formula, space group, system, method, remark, result
wurtzite GaN, P63mc, "Hg on Ga's site, in its lowest form at each charge", r2SCAN, not checked against measurements, "relaxation volume (charge state -1, electron reservoir at the VBM) 10.0 Å³; relaxation volume in charge state -1 with the Fermi level at the conduction band minimum 4.3 Å³; strain derivative of the defect formation energy, dE_f/dε, for biaxial tension in the (001) plane, q = -1, EF at the VBM -150 meV/%; ∂E_form/∂ε for [100] uniaxial loading with free lateral relaxation, tensile strain positive, charge -1, Fermi energy at the VBM -51 meV/%"
diamond cubic Si, Fd-3m, "Sn on Si's site next to interstitial N, in its lowest form at each charge", DD-r²SCAN, -, "relaxation volume (charge state -1, electron reservoir at the VBM) 13.5 Å³; relaxation volume in charge state -1 with the Fermi level at the conduction band minimum 16.2 Å³; biaxial strain coefficient of the defect formation energy ((001) plane, tensile positive), lowest value over all orientations, charge state -1, Fermi energy at the valence-band edge -200 meV/%; (dE_f/dε_∥)_max over orientations, (001) biaxial strain, tension positive, q = -1, EF = E_VBM 84 meV/%; dE_f/dε for uniaxial stress ∥ [110] (ε > 0 in tension, q = -1, EF = E_VBM, min. over orientations) -120 meV/%; maximum strain derivative of the defect formation energy over orientations, uniaxial tension along [110], charge state -1, Fermi level at the VBM 101 meV/%"
Os2Al3, I4/mmm, "Os on Al's site, the 2a Al site", r2SCAN, -, "relaxation volume in a 245-site supercell 2.3 Å³; shortest defect–Os distance 2.66 angstrom; QTAIM charge of the Os defect atom -0.09 e; μ_Os of the defect atom (local, > 0 if aligned with the cell moment) 1.28 μB"
hexagonal La2O3, P-3m1, "interstitial F, in the lowest form on its migration path", HSE06, not checked against measurements, "relaxation volume (charge state -1, electron reservoir at the VBM) 5.1 Å³; relaxation volume in charge state -1 with the Fermi level at the conduction band minimum 4.3 Å³"